Simulation summary

[DFT-PBEsol] Pb8Sn2S5Se5 (P-1), Ga substituting for Sn, 1 in 4 (remark: doubtful): energy of substitution = 0.59 eV
[r²SCAN+rVV10] AsGaInN (Cm), substitutional P impurity at the N site (next to 1 Ga and 3 In), 1 in 8: energy of substitution = -0.26 eV
[DFT-PBEsol] C3NS3Sc8 (R-3m), substitutional Y impurity at the Sc site (6-fold site), 1 in 16: energy of substitution = 0.59 eV
[DFT-HSE06] Ir5Sn7 (I4mm), substitutional Bi impurity at the Sn site (site 1 of 3), 1 in 21: energy of substitution = 0.61 eV
[WC] TaPd3 (P21/m), Ni substituting for Pd (site 4 of 4), 1 in 24 (remark: doubtful: it includes the strain energy of another functional's geometry): energy of substitution = 0.39 eV
[DFT-r2SCAN] CaPbSr (Pnma), substitutional Ga impurity at the Pb site, 1 in 8: energy of substitution = 1.41 eV
[BEEF-vdW] Al5Pd (I4/mcm), substitutional Cd impurity at the Al site (9-fold site), 1 in 40: energy of substitution = 0.52 eV
[PET-OMAD-S (machine-learned potential)] Ge4IrRh3Y2 (C222), substitutional Pb impurity at the Ge site (next to 1 Ge and 4 Rh), 1 in 12: energy of substitution = 2.13 eV
[DFT-PBEsol] YRh2Ga2 (Cmme), In substituting for Ga (4-fold site), 1 in 12: energy of substitution = 0.70 eV
[DFT-PBEsol] CaMgSn (P4/nmm), substitutional Bi impurity at the Sn site, 1 in 8: energy of substitution = -0.02 eV
[r²SCAN-L] Ca2IrCuN (P4/mmm), Sb substituting for Ir, 1 in 6 (remark: doubtful: it includes the strain energy of another functional's geometry): energy of substitution = 1.58 eV
[HSE06+D3(BJ)] hexagonal GaTe (P63/mmc), Ag substituting for Te, 1 in 16 (remark: doubtful: it includes the strain energy of another functional's geometry): energy of substitution = 2.68 eV
[DFT-PBEsol] GeLa2Ni4Sb3 (P-4m2), substitutional Bi impurity at the Sb site (4-fold site), 1 in 12: energy of substitution = 0.89 eV
[r²SCAN+SOC] monoclinic Nb6C5 (C2/m), Na substituting for Nb (site 1 of 2), 1 in 18 (remark: doubtful: it includes the strain energy of another functional's geometry): energy of substitution = 3.45 eV
[DFT-r2SCAN] Ga4Rh3 (R-3m), substitutional Au impurity at the Rh site (14-fold site), 1 in 12: energy of substitution = 1.30 eV
[MACE-MPA-0 (machine-learned potential)] Al5Ba5In (P-6m2), substitutional Ga impurity at the Al site (4-fold site), 1 in 15: energy of substitution = -0.26 eV
[DFT-r2SCAN] Ba5Ag3 (Fmmm), Mg substituting for Ag (10-fold site), 1 in 12: energy of substitution = 0.23 eV
[r²SCAN+SOC] GaSb3Zr2 (P-4m2), substitutional Zn impurity at the Ga site, 1 in 4: energy of substitution = 0.36 eV
[MACE-MPA-0 (machine-learned potential)] NiAs-type AlAs, substitutional Co impurity at the Al site, 1 in 18: energy of substitution = 0.84 eV
[PBEsol+D3(BJ)] tetradymite-type Sb2SeTe2 (R-3m), substitutional Ag impurity at the Sb site, 1 in 14 (remark: doubtful: it includes the strain energy of another functional's geometry): energy of substitution = 0.75 eV
[OFR2] Ge2Pt2Zn3 (P6_3/mmc), substitutional In impurity at the Zn site (9-fold site), 1 in 18 (remark: doubtful: it includes the strain energy of another functional's geometry): energy of substitution = 0.81 eV
[SevenNet-0 (machine-learned potential)] AlGaIn4Sb6 (C2), substitutional Tl impurity at the In site (site 1 of 4), 1 in 12: energy of substitution = -0.09 eV
[DFT-PBEsol] As7Gd2Ni12 (P-6), substitutional Y impurity at the Gd site (15-fold site), 1 in 4: energy of substitution = 0.00 eV
[SOGGA] Na2PdO3 (C2/m), Ca substituting for Na (site 2 of 3), 1 in 12: energy of substitution = -2.55 eV
[DFT-HSE06] cubic Laves phase Cr2Nb, substitutional Re impurity at the Cr site, 1 in 16: energy of substitution = -1.52 eV
[DFT-HSE06] ordered ZnSe0.25Te0.75 (P-43m), substitutional P impurity at the Se site, 1 in 4 (remark: doubtful): energy of substitution = 2.14 eV
[DFT-HSE06] MoN2V (P-6m2), substitutional Ta impurity at the vanadium site, 1 in 9 (remark: doubtful: it includes the strain energy of another functional's geometry): energy of substitution = 0.39 eV
[DFT-HSE06] gray tin (Sn), Ni on a lattice site, 1 in 32 (remark: doubtful): energy of substitution = 1.84 eV
[DFT-PBEsol] quadruple perovskite Cu3EuMn4O12, substitutional Ga impurity at the Mn site, 1 in 8 (remark: not the ground state): energy of substitution = 0.01 eV
[DFT-PBEsol] Cu3Ge4La2Mn (C222), substitutional Sb impurity at the Ge site (site 1 of 3), 1 in 12: energy of substitution = 0.35 eV
[MACE-MPA-0 (machine-learned potential)] orthorhombic InS (Pnnm), substitutional W impurity at the In site, 1 in 16 (remark: doubtful: it relaxed to a cell whose proportions differ from the given one's by over 8%): energy of substitution = 1.76 eV
[SCAN+rVV10] xifengite (Fe5Si3), substitutional Ir impurity at the Fe site (8-fold site), 1 in 20 (remark: doubtful: it includes the strain energy of another functional's geometry): energy of substitution = -0.09 eV